| Formula | Space group | System | Method | Remark | Result |
|---|---|---|---|---|---|
| splitting of surface-bound SiCl2N(C(CH3)(NCH(CH3)2))(CH(CH3)2) into surface-bound SiCl2 and N,N'-diisopropylacetamidinate fragments on the Si-terminated (111) face of CoSi2 | - | iPr-amd: N,N'-diisopropylacetamidinate | optB88-vdW//rev-vdW-DF2 | the same calculation in rev-vdW-DF2 missed its lab check | Ea from the adsorbed reactant 1.05 eV |
| GaN(0001) with an overlayer of Al2O3 | - | O atom (bonded to 3 Al at 1.68 to 1.98 Å; 2.6 Å from the defect's centre; 2.9 Å into the amorphous Al2O3 from the interface at the Ga face (0001) of GaN) at an O vacancy (charge +2; 4.8 Å into the amorphous Al2O3 from the interface at the Ga face (0001) of GaN) in a stack | PBEsol ΔSCF on HSE06 geometries | atoms' shifts narrowly missed their lab check; one small model of the interface; the glass has partly ordered; includes a wider rearrangement of the stack; not converged with the cell's size | core-level shift (CLS) of O 1s from its mean binding energy inside the pristine (defect-free) amorphous Al2O3 0.59 eV; ΔE_init(O 1s) relative to the mean binding energy inside defect-free a-Al2O3 0.67 eV |
| gaseous Ag(PH3) | - | name: (phosphine)silver | B2GP-PLYP-D3(BJ)//ωB97X-D3(BJ) | not checked against measurements | vertical IP 5.88 eV; IE_ad 5.80 eV; VEA 0.53 eV; adiabatic electron affinity (anion is a weakly bound complex of fragments) 1.09 eV; VDE (anion optimizes to a loose complex of fragments) 1.26 eV |
| Mn(HO2)(H2O)5²⁺ (aq) | - | octahedral, quintet, ligand bound by 1 O, protonated at O; ligand, in any protonation state: peroxide | ωB97M-V/SMD//B3LYP-D4 with no outer waters | spin-contaminated | highest occupied molecular orbital (HOMO) energy -10.612 eV; energy of the lowest unoccupied molecular orbital (which may be diffuse) -1.880 eV; solvation energy from a continuum solvent model -936.1 kJ mol⁻¹; electric dipole moment μ (centre-of-mass origin) 9.75 D |
| otherwise H-covered 4H-SiC(0001) with bilayer steps | - | reaction C2H2(g) → C2H2* (addition to dangling bonds; one C atom bonds to each site) at two neighbouring atoms of a step's edge (bare C and bare C), 2.62 nm² cell | RPBE//r2SCAN+rVV10 | r2SCAN+rVV10 missed its lab check on barriers; a spin crossing wasn't calculated | activation barrier relative to the adsorbed state 0.54 eV; ΔETS with reactants at infinite separation as reference 0.61 eV; backward reaction barrier 3.98 eV; overall energy barrier (largest rise from any state to a later one) 0.61 eV |
| amorphous multicomponent oxide with In, Ga and Zn cations in a mole ratio of 2:1:2 | - | O atom (bonded to 1 In, 1 Ga and 1 Zn; 2.74 Å from the defect) at interstitial H (charge +1; as a hydroxyl; nearest metals Ga at 2.3 Å, Zn at 2.4 Å, Ga at 2.5 Å, Ga at 2.9 Å and In at 3.3 Å) | r2SCAN | not checked against measurements; a learned potential made the glass; includes a lasting rearrangement of the glass; without the cell's charged background, about 0.2 eV higher per unit of positive charge; with the core hole its sign may differ | O 1s XPS binding energy shift (initial-state approximation) referenced to the mean of all O sites in the defect-free film -0.10 eV; ΔEB(O 1s, initial state) with respect to the same site in the defect-free cell -0.01 eV |
| reaction Ti(CH3CH(CH3)O)2* → Ti(CH3CH(CH3)O)* + CH3CH(CH3)O* on Si-terminated C54-TiSi2(111) | - | - | optB88-vdW//rev-vdW-DF2 | the same calculation in rev-vdW-DF2 missed its lab check | Ea from the adsorbed reactant 0.34 eV |
| amorphous InGaZnO4 of low density (4.75 g/cm³) | - | Zn atom (bonded to 4 O at 1.89 to 2.09 Å), defect-free, quenched sample 7 | r2SCAN with semicore states | such values missed their lab check; a learned potential made the glass | QCC C_Q for Zn-67 25.4 MHz |
| reaction Ru(C6H6)(chd)* → Ru(cyclo[CH2CHCHCHCHCH])(C6H6)* + H* on Ru(0001) precovered with 1.3 chd per nm² | - | 1.59 nm² cell, chd: 1,3-cyclohexadiene | RPBE//rev-vdW-DF2 | the search may have missed a lower arrangement of the layer; any barrier to entering the layer is left out | TS energy vs. gas-phase reactant 1.45 eV |
| scandium aluminum nitride ScAl7N8 | Cm | B atom occupying a N lattice site (B_N), chemically ordered alloy, 2a site, 4 Al neighbors, mean bond length 1.94 Å | G0W0@r2SCAN + r2SCAN relaxation energies | the host's gap may be too narrow; not converged with the cell's size; not checked against measurements | E(-1/-2) - E_VBM 3.74 eV |
| reaction MoO2F2(g) + 2 NH3(g) → Mo(s) + N2(g) + 2 H2O(g) + 2 HF(g) | - | - | CCSD(T) with measured sublimation enthalpies | - | enthalpy change of the reaction at 298 K 0.10 eV |
| gaseous Si(NCO)4 | - | name: tetrakis(isocyanato)silane | ωB97M-V//ωB97X-D3(BJ) | not checked against measurements | vertical IP 11.33 eV; IE_ad 10.88 eV; adiabatic electron affinity (AEA) 0.50 eV; vertical detachment energy of the anion 2.53 eV |
| OH-terminated a-MoO3 (4.1 OH/nm²) as a model for molybdenum native oxide | - | reaction MoCl5 → MoCl4* + Cl* at a full inhibitor layer of aniline (bound by aniline + OH* → C6H6N* + H2O; 2.7 per nm²), less one molecule per cell,, A = 1.46 nm² per cell | rev-vdW-DF2//r2SCAN+rVV10 | not checked against measurements; its electronic state is in doubt; one patch of a glass that a learned potential made | ΔE, separated reactants → adsorbed products -1.26 eV |
| H_i in a-In-Ga-Zn-O (In:Ga:Zn = 2:1:1) | - | model 1 (171 atoms/cell) | DD-PBE0 | a learned potential made the glass; the activation energy is too high, to judge by measurements | long-range migration barrier from the lowest-energy site, charge state +1 1.22 eV |
| an isolated pair of neutral Sn and Hf atoms | - | lowest electronic state found, head-on collision, by centre-of-mass energy | scalar-relativistic Hartree-Fock | not checked against measurements; lacks spin-orbit coupling, which matters here | distance of closest approach at 1 eV 2.259 Å; distance of closest approach at 3 eV 2.139 Å; distance of closest approach at 10 eV 1.852 Å; distance of closest approach at 30 eV 1.561 Å; distance of closest approach at 100 eV 1.249 Å |
| YPt2In intermetallic | P63/mmc | geometry optimized at the r²SCAN level | LAK + Boltzmann transport with a constant mean free path | the same calculation in r2SCAN missed its lab check; the mean Hall coefficient's sign depends on the scattering that is assumed | ordinary RH (B ∥ a, B → 0, 295 K) -2.06 ×10⁻¹⁰ m³/C; ordinary weak-field Hall coefficient at 295 K with the field along the c axis (negative for electron-like carriers) -0.603 ×10⁻¹⁰ m³/C; direction-averaged ordinary low-field Hall coefficient RH at 295 K (negative for electrons) -1.57 ×10⁻¹⁰ m³/C |
| MnI(CO)4 → MnI(CO)3 + CO (gas phase) | - | - | B2GP-PLYP-D3(BJ)//ωB97X-D3(BJ) | not checked against measurements; a ground state's spin is unsure | bond dissociation energy at 0 K 1.46 eV |
| TiO2 with a rutile-type crystal structure | - | (101) film at 0% biaxial strain, space group I212121, the ideal rutile cell's axes, single domain at 0 K and fixed strain | PBEsol | the same calculation in r2SCAN+rVV10 missed its lab check; functionals disagree over twofold along one direction; its symmetry isn't settled; undoped rutile TiO2 comes out much too soft | avg. static dielectric constant κ 483; static dielectric constant εs normal to the film plane 700; a-axis static dielectric constant 288; static dielectric constant along b 290; zero-frequency relative permittivity for E ∥ c 870 |
| elementary step *SiN → *N + *Si on the Al-terminated (110) surface of Al3Ti | - | - | harmonic transition-state theory on r2SCAN+rVV10//rev-vdW-DF2 | the same calculation in rev-vdW-DF2 missed its lab check on barriers | decadic logarithm of the forward rate coefficient in s⁻¹ at 200 °C 6.9; decadic logarithm of the forward rate coefficient in s⁻¹ at 300 °C 7.9; decadic logarithm of the forward rate coefficient in s⁻¹ at 400 °C 8.6; log10 of the reverse rate constant in s⁻¹ at 300 °C, per site at unit coverages 7.7 |
| Mo(PF3)5* on Si-terminated Mo3Si(110) | - | - | rev-vdW-DF2 | a ligand is bound by another atom than usual | adsorbate net charge from Bader charge analysis -0.60 e; Δφ on adsorption at 2.03 nm² per adsorbate 0.54 eV; largest harmonic frequency of the adsorbed species 868 cm-1 |
| the gas-phase reaction SnCl3(NHiPr) → SnHCl3 + HN=CMe2 | - | - | PBE0-D3(BJ) | - | magnitude of the imaginary frequency at the transition state 804 cm-1; C-H distance of the breaking bond at the TS 1.756 Å; Sn-N distance of the breaking bond at the TS 2.136 Å; Sn···H separation in the TS structure for the nascent bond 1.876 Å |
| perovskite SrTiO3 supercell of 4 formula units with 1 Ti vacancy and 2 O vacancies | - | space group P1, fully optimized lattice, most stable atomic arrangement found | HSE06 on r2SCAN+rVV10 geometries | not checked against measurements | calculated VBM–CBM gap 3.9 eV |
| amorphous HfO2 with 7.5 oxygen atoms per nm² of its clean surface exchanged for chlorine at 2 Cl per O | - | reaction O(surface) + Cl2(g) → 2 Cl(surface) + 1/2 O2(g), surface area of 1.20 nm² per cell | HSE06//r2SCAN+rVV10 | not checked against measurements; a rebuilt layer, which a real surface needn't reach; one patch of a glass that a learned potential made; the slab may be too thin | integral reaction energy at this coverage, averaged from zero coverage -0.19 eV |
| gaseous TeI3⁺ | - | singlet, cation of: tellurium triiodide | ωB97X-D3(BJ) | - | vibrational wavenumber in the harmonic approximation (mode 1 out of 6, lowest first) 62 cm-1; vibrational wavenumber in the harmonic approximation (mode 2 out of 6, lowest first) 63 cm-1; vibrational wavenumber in the harmonic approximation (mode 3 out of 6, lowest first) 84 cm-1; vibrational wavenumber in the harmonic approximation (mode 4 out of 6, lowest first) 230 cm-1; vibrational wavenumber in the harmonic approximation (mode 5 out of 6, lowest first) 244 cm-1; vibrational wavenumber in the harmonic approximation (mode 6 out of 6, lowest first) 244 cm-1 |
| amorphous Si3N4 with 4.3 NH2 and 4.3 NH per nm² | - | reaction Ru(tmm)(CO)3 → Ru(tmm)(CO)2* + CO (Ru(tmm)(CO)3 = tricarbonyl(trimethylenemethane)ruthenium) at a full inhibitor layer of butylamine (bound by BuNH2 → C4H11N*; 1.7 per nm²), 1.16 nm² cell, gas at 10 Pa | transition-state theory on HSE06-D3(BJ)//r2SCAN+rVV10 | not checked against measurements; an unconfirmed saddle; its edge-sharing tetrahedra may be unusually reactive; one patch of a glass that a learned potential made; the reference layer relaxed to a lower form; the slab has a lower form; with estimated vibrations | log10 of the net rate per site in s⁻¹ at 150 °C, for this reaction in the absence of competing ones -14.5; log10 of the net rate per site in s⁻¹ at 250 °C, for this reaction in the absence of competing ones -11.8; log10 of the net rate per site in s⁻¹ at 350 °C, for this reaction in the absence of competing ones -9.9 |
| Ta2Se3 | P21/m | r2SCAN structure, axes b < a < c | PBEsol + Boltzmann transport with a constant relaxation time | the same calculation in r2SCAN missed its lab check on Hall coefficients for a constant mean free path; a component's sign depends on the scattering that is assumed; so anisotropic that a polycrystal's value can lie far from the mean | direction-averaged ordinary low-field Hall coefficient RH at 295 K (negative for electrons) 0.216 ×10⁻¹⁰ m³/C |
| wurtzite GaN with Zn on 16.7% of the cation sites and Si on 16.7% of the cation sites | - | (0001) film at -2% biaxial strain, one quasi-random Ga32Zn8Si8N48 cell | LDA | the same calculation in r2SCAN+rVV10 missed its lab check | high-frequency dielectric constant perpendicular to the c axis 5.50; ion-clamped dielectric constant parallel to c 5.85 |
| amorphous SiO2 film surface with an areal OH density of 4.1/nm² | - | HfCl4 adsorbed on a full inhibitor layer of trimethoxy(phenyl)silane (bound by SiPh(OMe)3 + H* → SiC8H11O2* + CH4O; 2.1 per nm²), at a gas pressure of 10 Pa, in a 1.45 nm² simulation cell | transition-state theory on ωB97M-V//r2SCAN+rVV10 | not checked against measurements; one patch of a glass that a learned potential made; the slab has a lower form; with estimated vibrations | base-10 logarithm of the equilibrium fractional coverage of the intact adsorbate at 250 °C, without reactions 0.0 |
| bare Cu(111) surface relative to amorphous HfO2 with 6.7 OH nm⁻² | - | initial uptake of (cyclopentadienyl)tris(dimethylamido)hafnium after the inhibitor 1,3-dimethylimidazol-2-ylidene (100 Pa; a full layer wherever it stays), precursor pressure of 10 Pa | transition-state theory on rev-vdW-DF2//r2SCAN+rVV10 (no better than guessing on published processes) | this method missed its lab check on sticking probabilities; first steps on ideal surfaces, not a film's selectivity; one patch of a glass that a learned potential made; this approach missed its lab check on selectivity; uptake on Cu(111) is rough | log10 uptake rate on Cu(111) minus log10 uptake rate on HfO2 at 250 °C -18.2; log10 uptake rate on Cu(111) minus log10 uptake rate on HfO2 at 350 °C -16.0 |
| HZO | P21 | interstitial Al atom (Al_i), alloy with an ordered atomic arrangement | DD-RSH-CAM | - | shortest Al–O separation, defect charge +3 1.80 Å; shortest Al–O separation, defect charge +2 1.82 Å; shortest Al–O separation, defect charge 0 1.81 Å; shortest Al–O separation, defect charge -1 1.82 Å |
| amorphous In-Ga-O with In:Ga = 1:5 | - | O atom (bonded to 1 In and 2 Ga; 3.23 Å from the defect) at an O vacancy holding one H (charge -1; as H on metal; the missing O was bonded to 1 In and 2 Ga; nearest metals Ga at 1.9 Å, In at 2.0 Å, Ga at 2.4 Å, Ga at 3.4 Å and Ga at 3.6 Å) | r2SCAN | such values missed their lab check; a learned potential made the glass; metals trap two of the electrons, and in HSE06 such forms are almost never as stable as charge +1 | oxygen-17 quadrupolar coupling C_Q 4.69 MHz; η (EFG) 0.36 |
| beta-Ga2O3 | C2/m | N on O's site, threefold (two tetrahedral Ga neighbors) O site, charge +1, N relaxed off the site, no free-carrier scattering, 1e20 defects/cm³, averaged over directions | r2SCAN + T-matrix and Boltzmann transport | this method missed its lab check on dopants that give free carriers; the defect's scattering is probably a little low | lattice thermal conductivity κL at 200 K 26.8 W/m·K; lattice thermal conductivity κL at 400 K 12.3 W/m·K; lattice thermal conductivity κL at 600 K 8.15 W/m·K |